Simulation summary

ωB97M-V/C-PCM//B3LYP-D4 with no outer waters run on ligand exchange [Ta(C5H7O2)(OH)4] + C5H8O2 → [TaO(C5H7O2)2(OH)] + 2 H2O in water, ligand, in any protonation state: acetylacetonate (remark: not checked against measurements, and ωB97M-V/SMD's mean absolute error on binding constants is 9.3 log units) finished: log K_eq at 25 °C = 0.2